DFT results

1. HfSnSe4 in P-3m1, no. 164: optB88-vdW (remark: without LO-TO splitting) highest Γ-point phonon frequency 245 cm-1
2. AsInO3 in Pnma, no. 62: SevenNet-l3i5 (machine-learned potential) (remark: without LO-TO splitting) highest Γ-point phonon frequency 678 cm-1
3. Sn6Te5Se in C2/m, no. 12: SevenNet-0 (machine-learned potential) (remark: without LO-TO splitting) highest Γ-point phonon frequency 129 cm-1
4. CaMgGa2Al in I-4m2, no. 119: optB88-vdW (remark: without LO-TO splitting) highest Γ-point phonon frequency 286 cm-1
5. C2H6N10O2 in P-1, no. 2: r2SCAN+D3(BJ) (remark: without LO-TO splitting) highest Γ-point phonon frequency 3007 cm-1
6. Ba3Bi2N7 in I4/mmm, no. 139: MACE-MPA-0 (machine-learned potential) (remark: without LO-TO splitting) highest Γ-point phonon frequency 452 cm-1
7. CsLuTe2 in P63/mmc, no. 194: CAM-B3LYP+SOC (remark: without LO-TO splitting) highest Γ-point phonon frequency 158 cm-1
8. PbSi5CGe5 in P3m1, no. 156: PET-OMAD-S (machine-learned potential) (remark: doubtful: it relaxed to a cell whose proportions differ from the given one's by over 8%; without LO-TO splitting) highest Γ-point phonon frequency 720 cm-1
9. Li2MgSnS4 in I-4, no. 82: MACE-MPA-0 (machine-learned potential) (remark: without LO-TO splitting) highest Γ-point phonon frequency 343 cm-1
10. AlCoNiCu in Pmmm, no. 47: DFT-PBEsol (remark: without LO-TO splitting) highest Γ-point phonon frequency 355 cm-1
11. Zr3Zn4Si2 in P-62m, no. 189: DFT-PBEsol (remark: without LO-TO splitting) highest Γ-point phonon frequency 344 cm-1
12. BaAgCu2 in R-3m: PET-OMat-S (machine-learned potential) (remark: without LO-TO splitting) highest Γ-point phonon frequency 179 cm-1
13. RuCo4Ni5 in P3m1, no. 156: PET-OMat-S (machine-learned potential) (remark: without LO-TO splitting) highest Γ-point phonon frequency 288 cm-1
14. Ba3SnS4 in Pmm2, no. 25: SevenNet-0 (machine-learned potential) (remark: without LO-TO splitting) highest Γ-point phonon frequency 215 cm-1
15. C18H8N4O2 in P21/c, no. 14, P = 1 GPa: r2SCAN+D3(BJ) (remark: without LO-TO splitting) highest Γ-point phonon frequency 3226 cm-1
16. MgAl2Ga in I-4m2, no. 119: MACE-MPA-0 (machine-learned potential) (remark: without LO-TO splitting) highest Γ-point phonon frequency 238 cm-1
17. Pb3SSe2 in P-3m1, no. 164, +1.5% equibiaxial strain in (0001): PET-MAD-S 1.6 (machine-learned potential) (remark: without LO-TO splitting) highest Γ-point phonon frequency 190 cm-1
18. LaYScAlO6 in R3, +1.6% biaxial strain in the (0001) plane, other dimensions held: DFT-PBEsol (remark: without LO-TO splitting) highest Γ-point phonon frequency 674 cm-1
19. Li6MoO6 in R-3: DFT-r2SCAN (remark: without LO-TO splitting) highest Γ-point phonon frequency 761 cm-1
20. Ni2Si in Fm-3m, no. 225: DFT-PBEsol (remark: without LO-TO splitting) highest Γ-point phonon frequency 405 cm-1
21. L12 AgCu3 in Pm-3m, no. 221: SevenNet-l3i5 (machine-learned potential) (remark: without LO-TO splitting) highest Γ-point phonon frequency 214 cm-1
22. Pd5Cu2Sb in I4/mmm: PET-OMat-S (machine-learned potential) (remark: without LO-TO splitting) highest Γ-point phonon frequency 215 cm-1
23. ordered Mg0.2Hg0.8Se0.4Te0.6 in C2/m, no. 12: SevenNet-0 (machine-learned potential) (remark: without LO-TO splitting) highest Γ-point phonon frequency 184 cm-1
24. NbRu5Si4 in P4/mmm, no. 123: PET-OMat-S (machine-learned potential) (remark: without LO-TO splitting) highest Γ-point phonon frequency 445 cm-1
25. RuAu5 in C2/m: PET-OMat-S (machine-learned potential) (remark: without LO-TO splitting) highest Γ-point phonon frequency 173 cm-1
26. Al7NP6 in R3m, no. 160: MACE-MPA-0 (machine-learned potential) (remark: without LO-TO splitting) highest Γ-point phonon frequency 672 cm-1
27. V8Re in I4/mmm, no. 139: PET-OMat-S (machine-learned potential) (remark: without LO-TO splitting) highest Γ-point phonon frequency 285 cm-1
28. La2Ir3CuAl4 in P-4m2, no. 115: DFT-HSE06 (remark: without LO-TO splitting) highest Γ-point phonon frequency 343 cm-1
29. RbMg3CdP3 in Pmm2, no. 25: DFT-r2SCAN (remark: without LO-TO splitting) highest Γ-point phonon frequency 363 cm-1
30. BaSiBr6 in Fm-3m, no. 225: PET-MAD-S 1.6 (machine-learned potential) (remark: without LO-TO splitting) highest Γ-point phonon frequency 318 cm-1
31. C2H9N4Te4P in Cc: r2SCAN+D3(BJ) (remark: without LO-TO splitting) highest Γ-point phonon frequency 3544 cm-1
32. Ge7Si in P-4m2, +2% uniaxial strain along [100]: PET-OMAD-S (machine-learned potential) (remark: without LO-TO splitting) highest Γ-point phonon frequency 374 cm-1